Computed values

mBEEF run on tetragonal Ga1 In1 O6 W1 (P-421m) finished: electron effective mass m* = 0.64 m_e
vdW-DF-C09 run on Ga4 In2 S3 Te3, Sb_Te center (next to 1 Ga and 2 In) in a sheet, 16.7% Sb (remark: doubtful) finished: electron work function = 5.37 eV
HSE06+D3(BJ) run on TeAsCl (P3m1), sheet, 2 layers (remark: doubtful) finished: VBM depth below vacuum = 4.06 eV
HSE run on trigonal Ge1 Ni4 Si1 Sr2 (P-3m1), (10-10) facet, 3.5 Å film finished: electron work function = 3.74 eV